Simulation summary

r2SCAN+rVV10 predicts that the etch step F2(g) → F (on a further Ge) + F (on a further Ge), with the surface's Ge-H parted, and Ge-H and H-F formed (the first reaction of F2 near the Ge-Ge back bond of (*Ge)GeF3; once the site has reacted with 2 HF) on Ge(111) surface with each topmost Ge atom bonded to one H atom (cell area 1.25 nm²) has a change in the cell's outward dipole (with the products adsorbed, from the surface before the step) of -0.02 e Å.